First-principles data

Formula	Space group	System	Functional	Remark	Result
θ-Al2O3	-	pair made of the H interstitial and the O vacancy, charge +1, at a 3-fold site of O, Cs symmetry	PBEsol at r2SCAN's lattice	the H fills the vacancy	bond length H-Al (the shortest at the defect) 1.727 Å
tin interstitial in amorphous La2O3	-	charge +2, mean over cells' lowest sites	DFT-r2SCAN	this method missed its lab check; a learned potential made the glass	distance from Sn to its nearest atom 2.04 Å
GaAs(110) (clean surface)	-	etch step *GaF + F2(g) → *GaF-F + F (on 1 As), where F is shared with Ga (F2 splitting its F-F bond; once the site has reacted with 1 F2), 1.35 nm² cell	RPBE//r2SCAN+rVV10	not checked against measurements; a barrierless path may exist; a higher saddle may lie on the way; a lower path may exist; the molecule first splits at other atoms; the saddle covers only a later part of the step; the saddle covers only part of the step	reverse barrier -0.01 eV
HF2⁻-mediated aqueous cleavage, with NH4⁺, of the Si-Si bond of SiF2-Si on a cage edge, in a ten-atom silicon cluster model capped with H mimicking a (100) face	-	3 further explicit waters, etchant at 1 mol/L, its parts already together, associative path	B3LYP-D4/C-PCM	this method missed its lab check	Gibbs energy rise at 25 °C (between the two points that set ωB97M-V's barrier) 77.0 kJ/mol
amorphous ternary oxide containing gallium and zinc in a mole ratio of 1 to 1	-	O atom (bonded to 1 Ga and 2 Zn; to 1 Ga and 3 Zn without the defect; 2.62 Å from the defect) at an O vacancy (charge +2; the missing O was bonded to 4 Zn; nearest metals Zn at 2.3 Å, Zn at 2.5 Å, Zn at 2.7 Å, Zn at 2.7 Å and Ga at 3.3 Å)	DFT-r2SCAN	not checked against measurements; a learned potential made the glass; without the cell's charged background, about 0.2 eV higher per unit of positive charge; with the core hole its sign may differ	initial-state O 1s binding-energy shift (relative to its element's mean in the defect-free film) 0.09 eV; initial-state O 1s binding-energy shift (relative to the same atom without the defect) -0.08 eV
bare GaSb(110)	-	etch step HF(g) → F (on 1 Ga) + H (on 1 Sb) (HF splitting its H-F bond, starting over Ga and Sb), 1.58 nm² cell	transition-state theory on RPBE//r2SCAN+rVV10	not checked against measurements	log10 of the rate of crossing the barrier in s⁻¹ (from the gas at 1 Torr, per free site, 25 °C) -1.4; log10 of the rate of crossing the barrier in s⁻¹ (from the gas at 1 Torr, per free site, 250 °C) 0.4; log10 of the rate of crossing the barrier in s⁻¹ (from the gas at 1 Torr, per free site, 600 °C) 1.5; log10 of the rate constant of crossing the barrier in s⁻¹ (from the adsorbed state, 25 °C) 5.4
c-BN	-	pair made of the B vacancy and a substitutional Mg impurity at the B site, charge -1, spin 1/2, about C1 symmetry, nucleus: N with 4 B at 1.56 to 1.58 Å, 2.43 Å from the atom with the most spin	PBEsol on HSE06 geometries	the ground state is unsure	isotropic ¹⁴N hyperfine coupling a 5.56 MHz; axial ¹⁴N hyperfine coupling b (A∥ = a + 2b) 2.42 MHz; quadrupole coupling eQVzz/h of ¹⁴N 0.12 MHz; net spin on the atom (in its Voronoi cell) 0.038 electrons
monoclinic ZrO2	P21/c	pair made of a substitutional Nb impurity at the Zr site and a substitutional F impurity at the O site, charge 0, spin 1, on the O site with 3 Zr at a mean 2.09 Å, about C1 symmetry, nucleus: O with 3 Zr at 2.13 to 2.23 Å and 1 Nb at 2.20 Å, 2.2 Å from the atom with the most spin	DD-PBE0 on HSE06 geometries	-	isotropic ¹⁷O hyperfine coupling a 1.26 MHz; axial ¹⁷O hyperfine coupling b (A∥ = a + 2b) -1.78 MHz; quadrupole coupling eQVzz/h of ¹⁷O -0.74 MHz; net spin on the atom (in its Voronoi cell) 0.065 electrons
BAs (F-43m) at 6.25% C occupancy of the B site (2.3×10²¹ C atoms per cm³)	-	periodic array of neutral dopants, at the undoped r2SCAN lattice	DFT-r2SCAN	not checked against measurements	mean linear lattice strain if the cell were freed -0.210 %; linear lattice strain per dopant density -0.92 Å³; computed change in the band gap from the dopants' lattice strain alone -0.007 eV
F-covered Si(100)-p(2×1) with all dimers doubly occupied (one F per dimer Si)	-	C atom (in C2H5; bonded to 2 H and C, and to Si of the surface) of reacted AlEt3 (split into C4H10AlF (with F from the slab, on F) and C2H5 (on Si)), coverage 0.85 per nm²	r2SCAN+rVV10	other products may be lower	shortest bond length C-H 1.09 Å; longest bond length C-H 1.10 Å; bond length C-C 1.53 Å; bond length C-Si (to the surface) 1.89 Å; height above the adsorbate-free surface's top heavy atom 0.3 Å
F⁻-induced rupture of the Si–Si bond in the model silicon cluster SiHF2-SiH3 in water with NH4⁺ present	-	3 further explicit waters, etchant at 1 mol/L, its parts already together, associative path	PBE0-D3(BJ)/SMD//B3LYP-D4	this method missed its lab check	Gibbs energy of the reactant complex relative to the separated reactants (25 °C) 26.5 kJ/mol; Gibbs energy of the first transition state relative to the separated reactants (Si-F forms and Si-O forms, 25 °C) 64.7 kJ/mol; Gibbs energy of the first intermediate relative to the separated reactants (adduct, 25 °C) 24.9 kJ/mol; Gibbs energy of the second transition state relative to the separated reactants (Si-Si breaks, 25 °C) 61.6 kJ/mol; Gibbs energy of the second intermediate relative to the separated reactants (with the bond broken and a new group on the center, 25 °C) 40.4 kJ/mol; Gibbs energy of the product complex relative to the separated reactants (25 °C) -113.2 kJ/mol
zinc-blende SiGe	-	substitutional Zn impurity at the Si site, an ordered alloy, charge -1, spin 1/2, about Cs symmetry, nucleus: Ge with 4 Si at 2.40 to 2.41 Å, 3.89 Å from the atom with the most spin, mean of 2 alike	DFT-HSE06	probably depends on the cell's size	net spin on the atom (in its Voronoi cell) 0.031 electrons; net s spin on the atom (in its PAW sphere) 0.002 electrons; net p spin on the atom (in its PAW sphere) 0.019 electrons; net d spin on the atom (in its PAW sphere) 0.001 electrons
amorphous In-Ga-Zn oxide (In:Ga:Zn = 1:1:2)	-	Zn atom (bonded to 4 O; 2.43 Å from the defect) at interstitial H (charge +1; as a hydroxyl; nearest metals Zn at 2.4 Å, In at 2.6 Å, In at 2.7 Å, Zn at 2.9 Å and Zn at 3.0 Å)	DFT-r2SCAN	such values missed their lab check; a learned potential made the glass; the sign means little, as η is near 1	quadrupole coupling C_Q of ⁶⁷Zn -16.2 MHz; field-gradient asymmetry η 0.93
O vacancy in the near-interface region of SiO2 on strained Si0.5Ge0.5(001) (matched to Si)	-	5.7 Å into the amorphous SiO2 from interface 1, total charge 0, reaction: Si-Si + HF → Si-F + H-Si	r2SCAN+rVV10	one path at one site in one model; the reactants have a lower arrangement; not checked against measurements	energy of the initial state relative to the neutral site alone and HF in the gas -0.21 eV
P_Si–H complex near the interface between SiO2 and the polar faces of 4H-SiC	-	0.8 Å into the 4H-SiC from interface 1, the Si face, (0001), of 4H-SiC against SiO2	DFT-r2SCAN	one site in one model; shallow levels aren't counted; its depth differs with its charge	stable charge with the Fermi level at the VBM of 4H-SiC 2 e; stable charge with the Fermi level at the CBM of 4H-SiC 0.00 e
gas-phase reaction Cu(C5H7O2)2 + Cl → Cu(CH3C(O)CHC(CH2)O)(C5H7O2) + HCl	-	acac: acetylacetonate	ωB97X-D3(BJ)	-	reaction entropy at 298 K and 1 bar 27.5 J/(mol K); zero-point contribution to the reaction enthalpy -16.9 kJ/mol